r²SCAN with semicore states run on glassy Ga₂O₃, O atom (bonded to 2 Ga at 1.83 to 1.89 Å), no defects, quench #5 (remark: such values missed their lab check; a learned potential made the glass; the sign means little, as η is near 1) finished: quadrupole coupling C_Q of ¹⁷O = -4.85 MHz
LAK on r²SCAN geometries run on BP:Ge (F-43m, N_Ge = 6.7×10²⁰ cm⁻³, 1.56% of B sites), without spin-orbit coupling, periodic arrangement of neutral dopant atoms, undoped bulk r2SCAN cell dimensions (remark: not checked against measurements) finished: computed band gap of the undoped host = 1.770 eV
r²SCAN+rVV10 run on Ge(100)-(2×1) surface made up of H–Ge–Ge–SH dimers with all SH groups on one side of the row, band of the Hf-Cl stretch of Cl bonded to Hf (the lower in wavenumber of 2 such; one mode per cell) at the reacting site after the step S-H* + HfCl4 → S-HfCl3* + HCl, supercell cross-section 1.3 nm² (remark: the product may have lower forms) finished: harmonic wavenumber = 321 cm-1, harmonic wavenumber with D in place of H = 320 cm-1
r2SCAN meta-GGA run on O₂Si in P4₂/mnm, rutile-type structure, uniaxial tension along [110], other stresses relaxed finished: volume change (at 1% tensile strain) = 0.8 %, volume change (at 2.5% tensile strain) = 2.1 %
transition-state theory on r²SCAN+rVV10 run on hydrogenated amorphous carbon (a-C:H) with 36% H (modelled as C96H54), reaction C=C + HBr → C(Br)-CH of one molecule with one C=C bond, at one 1.34 Å bond picked as typical, with the attacked C bonded to 1 H and 2 C, and the double bond's other C to 3 C at angles of 114° and 123° to the bond (remark: not checked against measurements; the glass is a bond-switching model; other bonds change too; the highest of 2 saddles; the molecule is no longer intact at the start; no tunnelling or back reaction) finished: log10 of the prefactor in s⁻¹ (including the zero-point term, 25 °C) = 12.2, log10 of the prefactor in s⁻¹ (including the zero-point term, 400 °C) = 12.3, log10 of the prefactor in s⁻¹ (including the zero-point term, 900 °C) = 12.4
a collision-limit estimate on CCSD(T)//PBE0-D3(BJ) run on gas-phase reaction VBr2 → VBr + Br (remark: not checked against measurements; the program warned about an electronic state; a large T1 diagnostic) finished: log10 of an upper bound on the high-pressure rate constant in s⁻¹ (200 °C) = -29.2, log10 of an upper bound on the high-pressure rate constant in s⁻¹ (300 °C) = -21.2, log10 of an upper bound on the high-pressure rate constant in s⁻¹ (400 °C) = -15.5
DD-r²SCAN run on monoclinic O₂Zr in P2₁/c, C at the O position paired with Mg at the Zr position (C_O–Mg_Zr), lowest formation energy configuration for each q (remark: not checked against measurements) finished: lowest principal value of the elastic dipole (positive if it expands the crystal) (charge +2, Fermi level at the valence band top) = -2.7 eV, middle principal value of the elastic dipole (positive if it expands the crystal) (charge +2, Fermi level at the valence band top) = 0.5 eV, highest principal value of the elastic dipole (positive if it expands the crystal) (charge +2, Fermi level at the valence band top) = 3.9 eV
RPBE on r²SCAN geometries run on Os in P6₃/mmc, vacancy-assisted Ir migration, substitutional on the Os site, paired with V_Os (remark: not checked against measurements) finished: migration barrier (within the (001) plane) = 3.02 eV, upper bound on the migration barrier (in all three dimensions) = 3.20 eV, top of the highest hop in which the guest moves (above the lowest guest-vacancy pair) = 2.80 eV, solute-vacancy binding energy (positive if they attract) = 0.18 eV